{"formula": "otherwise H-passivated (110) surface of Si", "case": "band of the rock of PH2 bonded to Si (one mode per cell) at the reacting site after the step PH3(g) → PH2* + H* (at two bonded surface atoms (bare Si and bare Si)), lateral cell size 1.3 nm²", "xc": "rev-vdW-DF2", "remark": "the product may have lower forms", "ω_harm [cm-1]": 665}
{"formula": "low quartz (SiO2)", "case": "complex formed by P incorporated on the Si sublattice and an interstitial H atom, charge 0, C1 symmetry, local vibrational mode: the highest of 6, mainly a stretch of P-H", "xc": "r2SCAN", "harmonic vibrational wavenumber [cm-1]": 2442, "ω_harm (defect H → D) [cm-1]": 1753}
{"formula": "Ge(100)-(2×1) with 0.5 ML OH and 0.5 ML H (one of each on every dimer, OH all on one side of the row)", "case": "band of the antisymmetric C-H stretch of CH3 bonded to N (the higher in wavenumber of 2 such; 3 modes per cell) at the reacting site after the step O-H* + Hf(NMe2)4 → O-Hf(NMe2)3* + HNMe2, lateral cell size 1.3 nm²", "xc": "r2SCAN+rVV10", "remark": "the product may have lower forms", "intensity-weighted harmonic frequency ΣI_iω_i/ΣI_i [cm-1]": 3076, "fundamental frequency in the Morse oscillator model [cm-1]": 2942, "ν̃_harm with H replaced by ²H [cm-1]": 2276}
{"formula": "β-Si3N4(0001) with 6.0 NH2 and 6.0 NH per nm²", "case": "band of the antisymmetric C-H stretch of CH3 bonded to Si (2 modes per cell) at the reacting site after the step N-H* + SiMe2(NMe2)2 → N-SiMe(NMe2)2* + CH4, 1.5 nm² cell", "xc": "r2SCAN+rVV10", "remark": "such values missed their lab check in r2SCAN+rVV10; the product may have lower forms", "intensity-weighted harmonic frequency ΣI_iω_i/ΣI_i [cm-1]": 3084, "fundamental frequency in the Morse oscillator model [cm-1]": 2955, "ν̃_harm with H replaced by ²H [cm-1]": 2278}
{"formula": "monoclinic HfO2", "case": "interstitial N atom, charge +3, C1 symmetry, local vibrational mode: the highest of 3, mainly a stretch of O-N", "xc": "HSE06 at r2SCAN's lattice", "remark": "its lab check passed, but had no case like this", "harmonic vibrational wavenumber [cm-1]": 1408}
{"formula": "hydroxylated α-Al2O3(0001) with a bridging OH density of 15.3 nm⁻²", "case": "band of the bend of CH bonded to two C and Hf (mixed with the C-C stretch of CH bonded to two C and Hf; the highest in wavenumber of 8 such; one mode per cell) at the reacting site after the step O-H* + Hf(MeCp)2Me(OMe) → O-Hf(MeCp)2(OMe)* + CH4, lateral cell size 1.4 nm²", "xc": "PBEsol", "remark": "such values missed their lab check in r2SCAN+rVV10; the product may have lower forms", "ω_harm [cm-1]": 1404}